compound; space group; functional; computed band gap Eg [eV]
Li₂TlBr₂Cl; P4̄m2, no. 115; DFT-HSE06; 4.34
Lu₂ZnHfO₆ (lutetium zinc hafnium oxide); Cmc2₁, no. 36; r²SCANh; 5.00
glaserite-type K₃YV₂O₈; -; DD-r²SCANH with spin-orbit coupling; 6.67
CaMoO₃ (calcium molybdenum oxide); P2₁/c, no. 14; r²SCAN+U; 1.04